Computed values

Q: What does r2SCAN+rVV10 give for Co₃Pd intermetallic [I4/mmm, No. 139]?
A: The density of states within about 0.2 eV of the Fermi level is 0.681 states/eV per atom, the mean Fermi velocity is 4.227 10⁵ m/s, the spin polarisation near the Fermi level is -62.76 % and the largest spin moment on one atom is 2.077 μB.

Q: What does DFT (LDA) give for La₄H₃F₉ [Cm, No. 8] (remark: doubtful)?
A: The hole mass (harmonic mean over directions) is 4.561 m_e.

Task: estimate the MACE-MPA-0 (machine-learned potential) result for the point defect Rh_{Mg} in NiAs-type magnesium telluride (site fraction 1/18).
Answer: substitution energy 2.00 eV

Task: estimate the hybrid DFT (HSE06) result for the (11-20) face of CoPdGe₂Si₂ [R3m, No. 160] (d_slab = 4.0 Å) (remark: doubtful: it includes the strain energy of another functional's geometry).
Answer: surface energy 1.13 J/m2